First-principles data

According to ωB97X-D3(BJ), gaseous WCl5(AsH3) (name: (arsine)pentachlorotungsten) has a smallest tungsten–chlorine internuclear separation (central atom to ligand) of 2.263 Å, a largest W–Cl separation between centre and ligand of 2.318 Å, a W–As interatomic distance of 2.629 Å, a smallest As–W–Cl bond angle of 76 °, a largest angle subtended at W by As and Cl of 175 ° and a min ∠Cl-W-Cl of 89 °. According to ωB97X-D3(BJ), gaseous WCl5 (name: tungsten pentachloride) has a smallest tungsten–chlorine internuclear separation (central atom to ligand) of 2.218 Å, a largest W–Cl separation between centre and ligand of 2.297 Å, a min ∠Cl-W-Cl of 89 ° and a maximum Cl–W–Cl valence angle of 177 °. According to ωB97X-D3(BJ), gaseous WCl5(OMe2) (name: pentachloro(dimethyl ether)tungsten) has a smallest tungsten–chlorine internuclear separation (central atom to ligand) of 2.243 Å, a largest W–Cl separation between centre and ligand of 2.315 Å, a W–O interatomic distance of 2.220 Å, a min ∠Cl-W-Cl of 88 °, a maximum Cl–W–Cl valence angle of 177 ° and a smallest Cl–W–O bond angle of 82 °. According to ωB97X-D3(BJ), gaseous WCl5⁻ (triplet, anion of: tungsten pentachloride) has a smallest tungsten–chlorine internuclear separation (central atom to ligand) of 2.281 Å, a largest W–Cl separation between centre and ligand of 2.391 Å, a min ∠Cl-W-Cl of 90 ° and a maximum Cl–W–Cl valence angle of 180 °.